Simulation summary

Task: estimate the r²SCAN result for ordered Co2VSi1.5Ge0.5 (space group Amm2).
Answer: ρ 6.384 g/cm³, mean nearest-neighbour distance 2.313 Å, unit cell dimension a 5.146 Å, unit-cell parameter b 5.138 Å, c-axis length 9.729 Å and average bond length from Si to its 5 closest atoms 2.224 Å

Task: estimate the PBEsol result for neutral Ca on the Sr site in SrCa2Ga2 (space group P4/mbm) (pure-element reservoirs, 30-atom supercell).
Answer: energy of formation -0.19 eV

Task: estimate the r2SCAN+D3(BJ) result for the (001) surface of Ti4VN4 (space group I4/m) (8.4 Å thick).
Answer: work function φ 3.08 eV

Task: estimate the revTPSS result for a neutral Se-on-Te antisite (site 1 of 2) in Ge4SeTe3 (space group Pm) (32-atom cell, from the pure elements) (remark: doubtful: it includes the strain energy of another functional's geometry).
Answer: energy of formation -0.21 eV

Task: estimate the r2SCAN+rVV10 result for Cs4Cu3NiAs4 (space group P1) (remark: doubtful: it includes the strain energy of another functional's geometry).
Answer: heat of formation -0.39 eV per atom

Task: estimate the r²SCAN result for Fe at the Cu position in Mg5CuO6 (space group C2/m) (1 of 4 replaced).
Answer: unit cell dimension a 5.213 Å, unit-cell parameter b 8.863 Å, c-axis length 5.214 Å, mean dopant-site bond length (CN = 4) 2.060 Å and lattice volume change on a per-atom basis 0.234 %

Q: What does HSE06 give for Ge at the Al position (next to 6 Ca and 3 Mg) in CaMgAl (space group P-62m) (1 of 9 replaced)?
A: The substitutional energy is -1.34 eV.

Q: What does HSE06 give for the (001) surface of LaIr4B4 (space group P42/n) (7.9 Å thick)?
A: The density of states within about 0.2 eV of the Fermi energy is 0.278 states/eV per atom.

Task: estimate the HSE06 result for the (010) surface of Rb2CuVS4 (space group Fddd) (16.6 Å thick).
Answer: ionisation energy 4.93 eV

Task: estimate the HSE06 result for a slab model of the (010) surface of FeCo5 (thickness ≈ 10 Å, Ni substituted for the outermost Co).
Answer: work function φ 3.92 eV

Task: estimate the HSE06 result for a neutral vacancy on the In sublattice (site 5 of 6) in In6NP3As2 (space group Pm) (24-atom supercell) (remark: doubtful: a missing or small moment may come from starting with too little spin, or none).
Answer: net spin magnetization integrated over the cell 0.000 Bohr magnetons and max. atomic spin moment ms 0.000 Bohr magnetons

Q: What does rVV10 give for Cl at the S position in ordered FeS0.5Se0.5 (space group P4mm) (1 of 8 replaced) (remark: doubtful)?
A: The density of states within about 0.4 eV of the Fermi energy is 0.763 states/eV per atom.